## Ba2Ag2SeTeF2 (space group P4mm, No. 99), neutral Ag antisite on the Se site, 32-atom cell
r2SCAN results
calculated highest occupied to lowest unoccupied eigenvalue gap: 0.000 eV

## mercury zinc selenide (Hg2ZnSe3) (space group P3m1, No. 156), neutral Hg monovacancy (site 1 of 2), 24-atom cell
PBEsol results
remark: doubtful: the moment doesn't fit the electron count, so bands are partly filled on this k-mesh
calculated highest occupied to lowest unoccupied eigenvalue gap: 0.000 eV

## K2PtC6N6 (space group P-31m, No. 162), Ga at the C position, 1 in 18
HSE06 results
calculated highest occupied to lowest unoccupied eigenvalue gap: 2.598 eV
net spin magnetisation per cell: 1 Bohr magnetons
highest spin moment of any atom: 0.597 Bohr magnetons

## AgHg2AlSe4 (space group I-42m)
LDA results
calculated highest occupied to lowest unoccupied eigenvalue gap: 0.000 eV

## ordered In0.8Al0.2P0.4As0.6 (space group Imm2, No. 44)
vdW-DF3-opt2 results
calculated highest occupied to lowest unoccupied eigenvalue gap: 0.184 eV

## ordered In0.25Ga0.5Al0.25Sb (space group I-4, No. 82), Ge at the Al position, 1 in 4
mBEEF results
calculated highest occupied to lowest unoccupied eigenvalue gap: 0.000 eV

## β-arsenic telluride, Li at the Te position (3-fold site), 1 in 21
rVV10 results
calculated highest occupied to lowest unoccupied eigenvalue gap: 0.000 eV

## intermetallic Sc2Ni (space group Fd-3m, No. 227), Fe at the Ni position, 1 in 8
r2SCAN results
calculated highest occupied to lowest unoccupied eigenvalue gap: 0.000 eV

## antiperovskite Sr3SnO (space group Pm-3m), Lu substituting for Sr, 4.17% Lu
HSE06 results
calculated highest occupied to lowest unoccupied eigenvalue gap: 0.000 eV

## delafossite LaCuO2 (space group R-3m), Eu substituting for La, 6.25% Eu
HISS results
calculated highest occupied to lowest unoccupied eigenvalue gap: 3.786 eV
net spin magnetisation per cell: 6 Bohr magnetons
highest spin moment of any atom: 5.965 Bohr magnetons

## ordered Ga0.5Al0.5P0.5Sb0.5 (space group P2/m, No. 10), neutral Ga monovacancy, 32-atom cell
HSE06 results
calculated highest occupied to lowest unoccupied eigenvalue gap: 0.000 eV

## AlB2N3 (space group Pm), neutral N interstitial, 48-atom cell
DSH results
calculated highest occupied to lowest unoccupied eigenvalue gap: 3.817 eV
net spin magnetisation per cell: 1 Bohr magnetons
highest spin moment of any atom: 0.448 Bohr magnetons